Calculated properties

Crystal & Space group & Case & Theory & Remark & Result & lab value \\
\hline
ordered Mn$_2$Ga$_{0.5}$Al$_{0.5}$ & Cmmm, orthorhombic & (001) in-plane biaxial strain of -1.2% & r2SCAN & without LO-TO splitting & maximum zone-center phonon frequency (no LO-TO splitting) 383 cm⁻¹ & - \\
bismuth selenide & C2/m, monoclinic & - & r2SCAN+D3(BJ) & - & ω$_{max}$(Γ) of the simulation cell 183.8 cm⁻¹ & - \\
Nb$_2$Ni & P6$_3$/mmc, hexagonal & - & r2SCAN & - & density of states within about 0.2 eV of the Fermi energy 1.256 states/eV per atom & - \\
ScHf$_2$N$_2$ & Immm, orthorhombic & - & HSE06 & doubtful: it includes the strain energy of another functional's geometry & ΔE$_f$ -1.50 eV atom⁻¹ & - \\
PbCdSTe & R3m & - & r2SCAN & - & K$_0$ 26 GPa & - \\
3R-WS2 & R3m & +1% uniaxial strain along [11-20], other dimensions held & r2SCAN0 & - & calculated minimum direct band gap 3.015 eV & unstrained WS2 (3R, R3m): smallest direct gap 2.06 eV (77 K, A exciton transition energy, exciton binding not added) \\
PbGe$_2$Si$_5$ & P3m1, trigonal & - & PBEsol & - & ΔE$_f$ 0.17 eV atom⁻¹ & - \\
Mg$_2$Rh$_3$In & Cmmm, orthorhombic & -0.75% axial strain in the [100] direction & PET-OMat-S (machine-learned potential) & - & volume per atom 15.8 A^3/atom & - \\